Calculated properties

RPBE//r²SCAN+rVV10 gives the reaction O-AlCl2* + H2O → O-AlCl(OH)* + HCl (co-reactant's ligand exchange; following O-H* + AlCl3 → O-AlCl2* + HCl; the grafted Al is bonded to one O and two OH of the surface) on OH-terminated α-Al2O3(0001) with a bridging-OH coverage of 15.3 per nm² (1.37 nm² surface cell) (remark: not checked against measurements) an adsorption energy prior to reaction, negative for binding of -0.15 eV and a reaction energy after desorption of the gaseous product, relative to the separated reactants of 0.21 eV. RPBE predicts that interstitial H in Co (space group Fm-3m) (ferromagnetic, most stable site, H next to 6 Co) has a partial charge on hydrogen from Bader analysis of -0.28 e, a hydrogen atomic volume V from Bader partitioning of 2.8 Å3, a magnetic moment on the H atom of 0.02 Bohr magnetons and a defect-induced change in the total magnetic moment of -0.8 Bohr magnetons. PBEsol ΔSCF on HSE06 geometries predicts that the mean line of the regular O atoms inside the amorphous SiO2 in a stack of non-crystalline La2O3 layer over a non-crystalline SiO2 underlayer (remark: one small model of the interface; includes this model's interface dipole) has a ΔBE(O 1s) vs. the amorphous La2O3 interior mean of 3.84 eV. DD-RSH-CAM predicts that a Ce dopant on a Ga site in GaInZnO4 (space group R3m) (remark: a further charge may be stable; not checked against measurements) has a q_max (stable charge states) of 1 e and a lowest charge state that is stable of 0.00 e. r²SCAN with half a core hole predicts that an O atom (neighbours Zn at 2.02 Å (which has 5 O), In at 2.15 Å (6 O), In at 2.17 Å (6 O), In at 2.20 Å (5 O)) in amorphous In-Ga-Zn oxide (In:Ga:Zn = 4:1:1) (defect-free, quenched sample 4, rearranged to a lower form, 1 eV broadening, energy scale calibrated to ZnO's measured peak) (remark: such values missed their lab check; a learned potential made the glass) has an oxygen K-edge photoabsorption onset (defined by σ reaching 0.25 Mb) of 531.83 eV, a centroid energy of the O K-edge absorption spectrum between 528 and 548 eV of 538.66 eV, a position of the 1st of 2 absorption peaks at the O K edge of 534.9 eV and an energy position of oxygen K-edge XANES peak 2 of 2 of 536.8 eV. LC-ωPBE + transition-state theory with a kT/h prefactor gives a Ga dangling bond (backed by three N) near the interface of SiO2 on the polar faces of Al0.25Ga0.75N (0.6 Å into the Al0.25Ga0.75N from interface 1, the metal face, (0001), of Al0.25Ga0.75N against SiO2, total charge 0, reaction: Ga• + H2 → Ga-H + H) (remark: one path at one site in one model; the H2 is bound to the site; the released atom ends up bonded, not free; not checked against measurements) a log10 of the forward rate constant (s⁻¹) from the ZPE-corrected barrier at 125 °C of 2.1, a log10 of the forward rate constant (s⁻¹) from the ZPE-corrected barrier at 400 °C of 6.8, a log10 kr (s⁻¹, ZPE-corrected, T = 125 °C) of 2.9 and a log10 kr (s⁻¹, ZPE-corrected, T = 400 °C) of 7.2. r²SCAN-D4//ωB97X-D3(BJ) gives gaseous ReBr (name: rhenium monobromide) (remark: not checked against measurements; a ground state's spin is unsure) an IP_vert of 7.91 eV, an ionization energy (adiabatic) of 7.61 eV, an EA_vert of 1.58 eV and an adiabatic electron affinity (AEA) of 1.61 eV. PBE0-D3(BJ)//ωB97X-D3(BJ) gives the gas-phase dissociative electron attachment e⁻ + InCl(NEtMe) → In(NEtMe)⁻ + Cl (remark: not checked against measurements) a minimum energy thermochemically required for the reaction at 0 K of 2.33 eV. r²SCAN+rVV10 gives the reaction Ta-O + H2 → Ta-H + H-O of one molecule with one Ta-O bond in non-crystalline Ta2O5 (at one 1.98 Å bond picked for a low transition state and for a low product, with the attacked Ta bonded to 5 O, and the leaving O to 2 Ta at an angle of 105° to the bond, at the transition state) (remark: a learned potential made the glass; other bonds change too; reducing the cations instead may be far more favourable; the attacked bond doesn't fully break) an imaginary-mode wavenumber with the rest of the host held rigid of 468 cm^-1, a distance of the departing oxygen atom from the attacked tantalum atom of 2.11 Å, a d(Ta–H) between the attacked atom and the attacking atom from the molecule of 3.25 Å, an interatomic distance between the reacting molecule's attacking H and the migrating H of 1.13 Å and an interatomic distance between the departing O and the migrating H of 1.14 Å. rev-vdW-DF2 gives parallel bilayer GaSe with AbbA BccB stacking (stacking listed bottom to top, anions in uppercase, under an out-of-plane electric field D/ε0, positive pointing up, fixed atomic positions) (remark: not checked against measurements) an electronic polarizability per area α⊥/ε_0 (from the slope of the potential step versus applied field) of 13.74 Å. LAK + Boltzmann transport with a constant mean free path predicts that InPt5As (space group P4/mmm) (structure optimized with r2SCAN) (remark: not checked against measurements) has a three-axis average of the transverse orbital MR at a field-mean free path product of 100 T nm of 1.5 %, a three-axis average of the transverse orbital MR at a field-mean free path product of 1000 T nm of 47 %, an orbital Δρ∥/ρ0 averaged over three axes at Bℓ = 100 T·nm of 0.34 % and an orbital Δρ∥/ρ0 averaged over three axes at Bℓ = 1000 T·nm of 12 %. r2SCAN gives Cl substituting for Al at the Σ5 (310)[001] symmetric tilt grain boundary in CsCl-type RhAl (substituting on the most compressed Al site, one solute atom per 0.84 nm²) (remark: not checked against measurements) a solute binding energy relative to a substitutional site in bulk RhAl, negative if bound of 0.24 eV. rev-vdW-DF2//r²SCAN+rVV10 gives the etch step (*NH)3SiF + HF(g) + H2O(g) → (*NH)2SiF2 + *NH2 + H2O(g) (HF breaking the Si-N back bond, with H2O as the proton's relay; NH in place of three of the site's O neighbours) on α-cristobalite SiO2(101) with 4.9 single silanols per nm² (1.63 nm² cell) (remark: r2SCAN+rVV10 missed its lab check on barriers; a lower path may exist) an Ea from the adsorbed state of 1.17 eV, an ETS relative to the separated reactants of -0.04 eV and a barrier for the reverse step, starting from an intermediate of 1.01 eV. PBE0-D3(BJ)//ωB97X-D3(BJ) predicts that gaseous CF3OCH3 (name: methyl trifluoromethyl ether) (remark: not checked against measurements) has an EA_ad (anion is a loosely bound fragment complex) of 0.49 eV and a vertical electron detachment energy of the weakly bound anionic fragment complex of 5.02 eV. DD-PBE0 on HSE06 geometries gives a Zn dopant on an In site in bixbyite In2O3 (space group Ia-3) (charge +1, spin 1, on the In site with 6 O at a mean 2.19 Å, about C2 symmetry, nucleus: O with 4 In at 2.14 to 2.29 Å, 2.66 Å from the atom with the most spin, mean of 2 alike) (remark: a lower, rearranged state exists) an isotropic part of the ¹⁷O hyperfine tensor of -6.35 MHz, an anisotropic ¹⁷O hyperfine coupling constant b (A∥ = a + 2b) of -8.74 MHz, an oxygen-17 quadrupole coupling constant (QCC) of -1.42 MHz and a spin-up minus spin-down electron count in the atom's Voronoi cell of 0.099 electrons. HSE06 predicts that interstitial Si in beta-Si3N4 (space group P63/m) (charge -3, spin 1/2, about C3h symmetry, nucleus: N with 3 Si at 1.74 to 1.76 Å, 3.77 Å from the atom with the most spin, mean of 6 alike) has a ¹⁴N isotropic hyperfine coupling constant of 0.05 MHz, a ¹⁴N dipolar HFCC A_dip (A∥ = A_iso + 2A_dip) of 0.25 MHz, a CQ(¹⁴N) of -2.45 MHz, a ηQ of 0.07, a spin-up minus spin-down electron count in the atom's Voronoi cell of 0.009 electrons and a l = 1 component of the spin population in the atom's PAW sphere of 0.002 electrons.